DFT results

Crystal, Space group, System, Method, Remark, Result
L10 iron platinum, No. 123, (001) plane strained biaxially by -0.5%, MEAM (force field), -, strain energy 0.447 meV per atom; mean in-plane stress (negative in compression) -1.091 GPa
KLaRu2O6, No. 121, (001) plane strained biaxially by +0.75%, PBEsol, doubtful, strain energy 0.689 meV per atom; mean in-plane stress (negative in compression) -0.367 GPa
Mo2ReS3Se3, -, "sheet, -1.5% biaxial strain in its plane", r2SCAN, -, strain energy 6.871 meV per atom; mean in-plane 2D stress (positive = tensile) -2.014 N/m
VCoNiSi3, R3m, +1.2% uniaxial strain along [0001], PET-OMat-S (machine-learned potential), -, "strain energy 1.090 meV per atom; uniaxial stress (+ tensile, − compressive) 2.210 GPa"
ordered Ge2.5Si0.5N4, No. 216, "ε_[001] = +1%, uniaxial", PBE, -, "strain energy 0.940 meV per atom; uniaxial stress (+ tensile, − compressive) 2.871 GPa"
Ca2TiSiO6, Fm-3m, "+4.5% biaxial strain in the (001) plane, other dimensions held", r2SCAN+D3(BJ), -, strain energy 58.61 meV per atom; mean in-plane stress (negative in compression) 18.42 GPa
NaLaTi2O6 (sodium lanthanum titanate), No. 38, "+2.4% biaxial strain in (010), no Poisson relaxation", PBEsol, -, strain energy 15.42 meV per atom; mean in-plane stress (negative in compression) 8.447 GPa
orthorhombic WSnO4, -, (010) plane strained biaxially by -1.2%, CHGNet 0.3.0 (machine-learned potential), -, strain energy 2.289 meV per atom; mean in-plane stress (negative in compression) -2.056 GPa